Simulation summary

crystal & symmetry & case & functional & remark & result \\
\hline
aluminum arsenide & F$\bar{4}$3m, #216 & Al recoil, one simulation of a primary knock-on atom with 4 bonds to arsenic, 0 K cell of 144 atoms, launched with 9.09 eV roughly 3° off [$\bar{1}$$\bar{1}$$\bar{1}$] and 68° from head-on toward a bonded neighbor, launch line passing 2.1 Å from the arsenic atom 4.2 Å ahead & r2SCAN molecular dynamics & - & kinetic energy of the struck atom (at 36.08 fs) 3.69 eV; kinetic energy of the struck atom (at 54.34 fs) 1.56 eV; kinetic energy of the struck atom (at 83.95 fs) 0.61 eV; kinetic energy of the struck atom (at 122.91 fs) 0.57 eV; kinetic energy of the struck atom (at 181.35 fs) 0.19 eV; kinetic energy of the struck atom (at 273.87 fs) 0.04 eV \\
titanium disilicide & Cmcm, #63 & C49-type, a < c < b, tensile loading in the [100] direction, all other stress components zero & PBEsol & past the first instability in r2SCAN & true tensile stress (at 15% tensile strain) 21.9 GPa; true tensile stress (at 17.5% tensile strain) 22.1 GPa; true tensile stress (at 20% tensile strain) 21.7 GPa; true tensile stress (at 22.5% tensile strain) 21.4 GPa \\
zinc-blende GaAs & F-43m & W on Ga's site, charge +1, spin 1, about Td symmetry, nucleus: Ga with 4 As at 2.45 to 2.46 Å, 8.01 Å from the atom with the most spin, mean of 12 alike & PBEsol on HSE06 geometries & the isotropic part lacks core polarization & isotropic ⁶⁹Ga hyperfine coupling a 3.05 MHz; axial ⁶⁹Ga hyperfine coupling b (A∥ = a + 2b) 0.23 MHz \\
initially unpassivated silicon (111), 2×2 adatom model with rest atoms, after adsorbing 11.7 fluorine atoms per nm² & - & 1.53 nm² surface cell & r2SCAN+rVV10 & a rebuilt layer, which a real surface needn't reach; from a provisional projection & mean ICOHP of the intact back bonds to Si before the modification (surface Si bonded to 1 F of the added atoms) -5.18 eV; mean ICOHP of the intact back bonds to Si after the modification (surface Si bonded to 1 F of the added atoms) -5.69 eV \\
hexagonal La2O3 & P-3m1 & Si on La's site next to interstitial H, charge 0, atom: O with 5 La at 2.40 to 2.83 Å, 3.7 Å from the defect & PBEsol ΔSCF on r2SCAN geometries & such values missed their lab check & core-level O 1s binding-energy shift (relative to the same site in the perfect crystal) -0.26 eV; core-level O 1s binding-energy shift (relative to the mean over O's sites in the perfect crystal) -0.52 eV \\
a-In$_{2}$O$_{3}$ & - & O atom (bonded to 4 In; 2.83 Å from the defect) at an O vacancy holding one H (charge +1; as H on metal; the missing O was bonded to 4 In; nearest metals In at 2.1 Å, In at 2.1 Å, In at 2.4 Å, In at 2.5 Å and In at 3.5 Å) & r2SCAN & not checked against measurements; a learned potential made the glass; without the cell's charged background, about 0.2 eV higher per unit of positive charge; with the core hole its sign may differ & initial-state O 1s binding-energy shift (relative to its element's mean in the defect-free film) -0.13 eV; initial-state O 1s binding-energy shift (relative to the same atom without the defect) 0.09 eV \\
calcium-doped wurtzite ZnS (41.7% of cation sites) & - & zero pressure, one Zn$_{28}$Ca$_{20}$S$_{48}$ SQS, single-domain state & LDA & not checked against measurements & elastic constant C11 56 GPa; elastic constant C12 40 GPa; elastic constant C13 38 GPa; elastic constant C33 56 GPa; elastic constant C44 17 GPa \\
zinc-blende gallium phosphide & - & rhodium dopant on a gallium site, μ$_{tot}$(q = -1) = 3 μB, μ$_{tot}$(q = -2) = 2 μB & HSE06 & - & mass-weighted displacement ΔQ between the charge states (-1/-2) 2.39 amu^½ Å; largest displacement of an atom between the charge states (-1/-2) 0.14 Å \\
V_O–S pair near the monoclinic HfO$_{2}$(001)/amorphous SiO$_{2}$ heterointerface & - & 0.2 Å from interface 1, on the monoclinic HfO$_{2}$ side & HSE06 & one site in one model; the defect moves or rebonds away from this site; includes a wider rearrangement of the stack; this method missed its lab check & transition level above valence band of monoclinic HfO2 (+2/0) 2.45 eV \\
reactant complex of the gas-phase silylation Ni(tmeda)Cl2 + SiHCl3 → Ni(SiCl3)(tmeda)Cl + HCl & - & triplet; tmeda: tetramethylethylenediamine & r2SCAN-D4//ωB97X-D3(BJ) & not checked against measurements & enthalpy at 298 K relative to the separated reactants -19.3 kJ/mol \\
H-transfer step from adsorbed CH$_{2}$C(O)CHC(CH$_{2}$)O to the Ir(100) surface, CH$_{2}$C(O)CHC(CH$_{2}$)O* → CH$_{2}$C(O)CHC(CH)O* + H* & - & - & RPBE//rev-vdW-DF2 & - & activation barrier from the adsorbed reactant 0.60 eV \\
diamond (carbon) & - & substitutional aluminum atom neighboring a substitutional tin atom, lowest formation energy configuration for each q & r2SCAN & - & lowest principal value of the elastic dipole (positive if it expands the crystal) (charge +1, Fermi level at the valence band top) 35.3 eV; middle principal value of the elastic dipole (positive if it expands the crystal) (charge +1, Fermi level at the valence band top) 78.2 eV; highest principal value of the elastic dipole (positive if it expands the crystal) (charge +1, Fermi level at the valence band top) 78.2 eV \\
CH$_{3}$ adsorbed on the Rh(111) surface precovered with 11.9 × 10^14 O atoms/cm² & - & surface cell area 1.01 nm² & rev-vdW-DF2 & - & shortest bond from adsorbate C to surface Rh 2.10 Å; C-H bond length within the adsorbate 1.10 Å \\
wurtzite aluminum nitride & P6$_{3}$mc, #186 & calcium dopant on an aluminum site neighboring a gallium dopant on an aluminum site, charge 0, spin 1/2, about C1 symmetry, nucleus: Ga with 4 N at 1.91 to 1.95 Å, part of the defect, 1.95 Å from the atom with the most spin & DD-PBE0 on HSE06 geometries & - & quadrupole coupling eQVzz/h of ⁶⁹Ga 20.5 MHz; net spin on the atom (in its Voronoi cell) -0.008 electrons \\
monoclinic (P21/c) Hf0.5Zr0.5O2 with Zn on 3.12% of the cation sites and compensating vacancies on 1.56% of the O sites & - & clamped to the polar phase's (001) plane at 0% biaxial strain, in its own lowest orientation, one quasi-random Zr16Hf15ZnO63 cell & HSE06 on r2SCAN+rVV10 geometries & not checked against measurements & highest filled level relative to the polar Pca21 film's (aligned at the anions) -0.12 eV; lowest empty level relative to the polar Pca21 film's (aligned at the anions) 0.15 eV \\
polar o-HfO$_{2}$ (010) (bulk Pmn2_1, free-standing slab, 6 cation layers) & - & 2 adsorbed H$_{2}$O per face per 26 Å² surface unit cell, indices based on a 3.4 × 5.1 × 3.8 Å unit cell & one-shot HSE06 on r2SCAN+rVV10 orbitals and geometries & not checked against measurements; sensitive to the arrangement of H; the k-mesh can miss a band edge & electron affinity (from the bulk band edge, mean of both faces) 1.19 eV \\